{"compound": "Ba3InSe4Br", "space_group": "I4/mcm", "method": "HSE06", "high-frequency dielectric constant ε_∞": 5.23, "refractive index n": 2.29, "birefringence δ": 0.082, "reflectance in the transparent region below the gap": 0.153, "electronic part of the polarisability (α_el) [Å³ per formula unit]": 39.3}
{"compound": "CsI3", "space_group": "Pnma", "method": "r2SCAN and r2SCAN+rVV10", "high-frequency dielectric constant ε_∞": 4.27, "ε_0 − ε_∞": 2.89, "refractive index n": 2.07, "birefringence δ": 0.550, "reflectance in the transparent region below the gap": 0.121, "electronic part of the polarisability (α_el) [Å³ per formula unit]": 23.1}
{"compound": "TaSbO4", "space_group": "Pnna", "method": "HSE06", "high-frequency dielectric constant ε_∞": 4.94, "refractive index n": 2.22, "birefringence δ": 0.106, "reflectance in the transparent region below the gap": 0.144, "electronic part of the polarisability (α_el) [Å³ per formula unit]": 11.1, "experimental value": "TaSbO4 (stibiotantalite, Pna21): refractive index 2.46 (single crystal, at 589 nm, greatest principal value), size of the birefringence 0.08 (single crystal, at 589 nm)"}
{"compound": "Ge2B2O5", "space_group": "P1", "method": "r²SCAN", "high-frequency dielectric constant ε_∞": 3.65, "ε_0 − ε_∞": 6.47, "refractive index n": 1.91, "birefringence δ": 0.046, "reflectance in the transparent region below the gap": 0.098, "electronic part of the polarisability (α_el) [Å³ per formula unit]": 12.3}
{"compound": "CsZn2HP2O8", "space_group": "Cmce", "method": "r²SCAN", "remark": "has imaginary modes", "high-frequency dielectric constant ε_∞": 2.52, "refractive index n": 1.59, "birefringence δ": 0.017, "reflectance in the transparent region below the gap": 0.051, "electronic part of the polarisability (α_el) [Å³ per formula unit]": 16.4, "wavenumber of the highest-lying longitudinal polar phonon [cm^-1]": 1492}
{"compound": "Tb2CuGe4O12", "space_group": "P-1", "method": "r2SCAN and HSE06", "high-frequency dielectric constant ε_∞": 3.23, "ε_0 − ε_∞": 4.98, "refractive index n": 1.80, "birefringence δ": 0.071, "reflectance in the transparent region below the gap": 0.081, "electronic part of the polarisability (α_el) [Å³ per formula unit]": 25.7}
{"compound": "Dy2Se3", "space_group": "Pnma", "method": "r²SCAN", "high-frequency dielectric constant ε_∞": 8.53, "ε_0 − ε_∞": 9.67, "refractive index n": 2.92, "birefringence δ": 0.105, "reflectance in the transparent region below the gap": 0.240, "electronic part of the polarisability (α_el) [Å³ per formula unit]": 20.8}
{"compound": "full-Heusler Fe2TiSi", "method": "HSE06", "high-frequency dielectric constant ε_∞": 18.4, "refractive index n": 4.29, "birefringence δ": 0.000, "reflectance in the transparent region below the gap": 0.387, "electronic part of the polarisability (α_el) [Å³ per formula unit]": 9.15}